* Co (space group #194), (10-10) equi-biaxial tensile straining with free Poisson relaxation perpendicular to the plane: PBEsol (remark: past the first instability in PBEsol) in-plane normal stress (along [-12-10], at the highest stress, positive in tension) 16.9 GPa, in-plane normal stress (perpendicular to [-12-10] in the plane, at the highest stress, positive in tension) 33.5 GPa, shortest Co-Co distance (among the unstrained crystal's neighbours, at the highest stress) 2.37 Å, longest Co-Co distance (among the unstrained crystal's neighbours, at the highest stress) 2.75 Å